Calculated properties

α-cristobalite SiO2(101) slab bearing 4.9 single silanols (≡Si-OH) per square nanometer of surface, band of the antisymmetric C-H stretch of CH3 bonded to Si (6 modes per cell) at the reacting site before the step O-SiMe3* + SiCl4 → O-SiCl3* + SiMe3Cl (earlier: SiMe3(NMe2) binds at O-H and loses NMe2 as HNMe2), in-plane cell area of 1.6 nm² | rev-vdW-DF2 (remark: not checked against measurements) | infrared intensity per cell for polarization perpendicular to the surface: 14 km/mol
otherwise hydrogen-covered silicon (110) face, band of the bend of SiH bonded to three Si (4 modes per cell) at the reacting site before the step SiH3* → SiH* + H2(g) (at two bonded surface atoms (Si-SiH3 and Si-H)), in-plane cell area of 1.3 nm² | r2SCAN+rVV10 (remark: not checked against measurements) | infrared intensity per cell for polarization perpendicular to the surface: 2.2 km/mol
β-Si3N4(10-10) with surface densities of 4.5 nm⁻² for NH2 and 4.5 nm⁻² for NH, band of the antisymmetric C-H stretch of CH3 bonded to Si (6 modes per cell) at the reacting site after the step N-H* + SiMe3(NMe2) → N-SiMe3* + HNMe2, in-plane cell area of 1.3 nm² | r2SCAN+rVV10 (remark: not checked against measurements; the product may have lower forms) | infrared intensity per cell for polarization perpendicular to the surface: 26 km/mol